According to DD-r2SCAN + one-dimensional multiphonon theory with HSE06 coupling, a N vacancy complexed with a H interstitial in GaN (gallium nitride) (μ_tot(q = +1) = 1 μB, μ_tot(q = 0) = 0 μB) (remark: one charge is never the lowest (negative U); from an extrapolated curve; near or past the s-wave limit, so it only shows fast capture; such values missed their lab check badly, and real capture can be far faster) has an electron trapping cross-section at 300 K, direct multiphonon mechanism, trap charge +1 before capture of 5.2e-13 cm².
At the HSE06 + one-dimensional multiphonon theory level, a H interstitial complexed with a H interstitial in m-hafnia (net magnetization 1 μB (q = -1), 0 μB (q = -2), metastable geometry for q = -1) (remark: one charge is never the lowest (negative U); it has rearranged away from the named sites; the pair isn't bound at some charges; the carrier changes its orbital on the way; the host also self-traps holes; from an extrapolated curve; other routes probably dominate; depends on where the coupling is taken; such values missed their lab check badly, and real capture can be far faster) shows a direct multiphonon hole capture cross-section at 300 K, charge state -2 of 5.5e-16 cm², a direct multiphonon hole capture cross-section at 150 K, charge state -2 of 3e-16 cm², a direct multiphonon hole capture cross-section at 450 K, charge state -2 of 1.2e-15 cm², a direct multiphonon rate coefficient for hole capture at T = 300 K into the defect with initial charge q = -2 of 3.6e-09 cm³/s and an Ea of the hole-capture cross-section σp(T) around 300 K (initial charge state q = -2) of 0.04 eV.
According to HSE06 + one-dimensional multiphonon theory, a Pd-for-Si substitution in 4H-silicon carbide (at the h site of Si, total magnetic moment 1 μ_B for q = +1 and 2 μ_B for q = 0) (remark: from an extrapolated curve; other routes probably dominate; such values missed their lab check badly, and real capture can be far faster) has a direct multiphonon hole capture cross-section at 300 K, charge state 0 of 1.3e-17 cm², a direct multiphonon hole capture cross-section at 150 K, charge state 0 of 1.2e-17 cm², a direct multiphonon hole capture cross-section at 450 K, charge state 0 of 2e-17 cm², a direct multiphonon rate coefficient for hole capture at T = 300 K into the defect with initial charge q = 0 of 1.2e-10 cm³/s and an Ea of the hole-capture cross-section σp(T) around 300 K (initial charge state q = 0) of 0.02 eV.
According to r2SCAN + one-dimensional multiphonon theory with HSE06 coupling, a Hg-for-Si substitution in beta-silicon nitride (μ_tot(q = -3) = 1 μB, μ_tot(q = -4) = 0 μB) (remark: it has rearranged away from the named sites; one charge is never the lowest (negative U); an unsure charge correction; other routes probably dominate; the repulsion is overstated; such values missed their lab check badly, and real capture can be far faster) has an electron trapping cross-section at 300 K, direct multiphonon mechanism, trap charge -3 before capture of 3.6e-24 cm².
According to DD-r2SCAN + one-dimensional multiphonon theory with HSE06 coupling, a S-for-O substitution complexed with an O vacancy in alpha-quartz silica in P3221 (net magnetization 1 μB (q = -1), 0 μB (q = -2), metastable geometry for q = -1) (remark: the same atoms are lower as another defect; it has rearranged away from the named sites; one vibration describes it poorly; the carrier changes its orbital on the way; the repulsion is overstated; such values missed their lab check badly, and real capture can be far faster) has an electron trapping cross-section at 300 K, direct multiphonon mechanism, trap charge -1 before capture of 3.4e-22 cm².